Crystal  Symmetry  System  Functional  Work function φ [eV]  experiment
Pb₂RuLa₅  Pbam  (010) face  r²SCAN+rVV10  2.96  -
Rh₂CeAs₂  P4/nmm  (100) face  DFT (r2SCAN)  3.96  -
D019 SnFe₃  -  (101̄0) face  DFT (r2SCAN)  4.52  -
Co₂Fe₈Si  C2/m  (403̄) face  DFT (r2SCAN)  4.81  -
Ti₄LiN₅  C2/m  (312̄) face  DFT (r2SCAN)  3.14  -
PdPt₂Si  Cmcm  (131) face  DFT (r2SCAN)  5.17  -
W₄Ta  I4/m  (121) face  DFT (r2SCAN)  4.79  -
GaZrGe  Cmcm  (151) face  DFT (r2SCAN)  3.87  -
Zr6N  P-31m  (21-31) surface  r²SCAN+rVV10  3.65  -
WVTa  P4/nmm  (111) face  DFT (r2SCAN)  4.34  -
Sc2NiGa8  P4/mmm  (112) surface, no spin  DFT (r2SCAN)  4.30  -
V₃Ta₂Si₃  Ibam  (101) face  DFT (r2SCAN)  4.31  -
α-Ti  P63/mmc  (0001) surface  DFT (r2SCAN)  4.52  work function 4.45 eV (hcp, (0001) face)
ZrHf₂C₂  R3̄m  (0001) face  DFT (r2SCAN)  4.74  -
Pd₅CeAs  R3̄  (011̄5) face  DFT (r2SCAN)  4.02  -
Ti2TcIr  Fm-3m  (331) surface  r²SCAN+rVV10  4.19  -
MgAg2Au  I4/mmm  (112) surface  DFT (r2SCAN)  4.38  -
In₄PdLi  I4/mcm  (211) face  r²SCAN+rVV10  3.80  -
Bi₂Au₂Ca₃  Cmmm  (041) face  r²SCAN+rVV10  3.47  -
AlFe₅Si₄  P4/mmm  (110) face, no spin  DFT (r2SCAN)  4.89  -
IrB3  P63/mmc  (10-10) surface  DFT (r2SCAN)  4.72  -
Au2TlSb2  C2/m  (40-1) surface  r²SCAN+rVV10  4.35  -
RuNb  Immm  (123) face  DFT (r2SCAN)  4.43  -
Ti4BN2  Cmcm  (001) surface  DFT (r2SCAN)  3.90  -